## ZrTa3C4 (space group Pmmm), Hf substituting for Zr, 1 in 4
HSE06 results
average DOS within approximately ±0.4 eV of the Fermi level: 0.276 states/eV per atom

## Li2InAlSe4 (space group I-42m), neutral vacancy on the In sublattice (V_In), 40-atom supercell
r2SCAN results
mean radial displacement of the defect's first coordination shell (positive outward): -0.499 Å
maximum displacement of a host atom from its unrelaxed position: 0.985 Å